First-principles data

monoclinic Ta2Ti2CN3 (space group Pm, no. 6) / HSE06 hybrid DFT / total magnetic moment per atom 0.31 μB per atom
rhombohedral Sn4Ge3Pb3 (space group R3m, no. 160) / vdW-DF3-opt1 / electronic DOS in a window of about ±0.4 eV centered on the Fermi energy 0.189 states/eV per atom
rhombohedral ordered Cd0.8Mg0.2S0.2Te0.8 (space group R3m, no. 160) / PBEsol+D3(BJ) / hole effective mass mh* harmonically averaged over directions 0.182 m₀
monoclinic RbAsS2 (space group Cc, no. 9) / DFT (PBEsol) / ΔHf -0.64 eV atom⁻¹